{"formula": "α-thallium tellurite", "xc": "r2SCAN+rVV10", "occupation n_6s per Tl atom": 1.7, "occupied Tl 6s band center relative to the valence band maximum [eV]": -3.50, "occupation n_6p per Tl atom": 0.8, "occupied Tl 6p band center relative to the valence band maximum [eV]": -3.28, "occupation n_5s per Te atom": 1.3, "occupied Te 5s band center relative to the valence band maximum [eV]": -8.73}
{"formula": "tetragonal Al5RuNi4", "sg": "P4/mmm", "xc": "r2SCAN", "perceptual lightness L*": 73, "a* coordinate in CIELAB color space": -4, "CIELAB b*": 2, "C* (CIELAB color)": 4}
{"formula": "rhombohedral NpRbSe2", "sg": "R-3m", "xc": "r2SCAN+rVV10", "electron effective mass [m₀]": 0.49}
{"formula": "tetragonal Ga2Mg4N", "sg": "I41/amd", "xc": "r2SCAN", "volume per atom [Å³/atom]": 16.1}
{"formula": "beta-NaOH·4H2O", "xc": "r2SCAN+rVV10", "elastic stiffness C44 [GPa]": 5.7, "elastic stiffness C55 [GPa]": 15.3, "elastic stiffness C66 [GPa]": 2.3}
{"formula": "tetragonal SbPCl4F6", "sg": "P4/n", "xc": "r2SCAN+rVV10", "electron eff. mass (ab plane) [m₀]": 2.0, "c-axis electron effective mass [m₀]": 11}
{"formula": "monoclinic NpO2Cl", "sg": "P21/m", "xc": "r2SCAN+rVV10 shifted to the HSE06 gap", "direct absorption edge (α = 1 μm⁻¹) [eV]": 3.06, "theoretical blueshift of the absorption onset from the bandgap [eV]": 0.17, "direct absorption edge (α = 10 μm⁻¹) [eV]": 3.25, "α_direct at λ = 589 nm [per μm]": 0.00, "ideal solar cell efficiency η (thickness L = 0.5 μm, direct absorption) [%]": 3.8}
{"formula": "AgNb3O8", "sg": "Ibam", "xc": "HSE06", "theoretical band gap Eg [eV]": 3.04}
{"formula": "tetragonal CuIr4La2P3", "sg": "P-4m2", "xc": "r2SCAN", "remark": "metallic, and in good metals electrons carry most of the heat", "Pugh's ratio B/G": 2.39, "longitudinal sound velocity vL [km/s]": 4.98, "transverse sound velocity [km/s]": 2.58, "average acoustic velocity [km/s]": 2.89, "θD [K]": 335, "minimum lattice thermal conductivity [W/(m K)]": 0.85}
{"formula": "trigonal PdBiTeO6", "sg": "P-31c", "xc": "r2SCAN", "electric field gradient (EFG) Vzz at oxygen nuclei [×10²¹ V/m²]": -13.6, "EFG asymmetry (O)": 0.28, "magnitude of the O quadrupole coupling constant [MHz]": 8.44, "highest-frequency O NQR line [MHz]": 2.49}
{"formula": "tetragonal Pt4Pd4Hf", "sg": "I4/mmm", "xc": "r2SCAN", "density of states at the Fermi level [per eV per atom]": 1.11}
{"formula": "CsNa3Hg4F12", "sg": "Im-3", "xc": "r2SCAN", "shortest Na–F bond length [angstrom]": 2.25, "shortest Hg–F bond length [angstrom]": 2.30, "shortest Cs–F bond length [angstrom]": 3.14}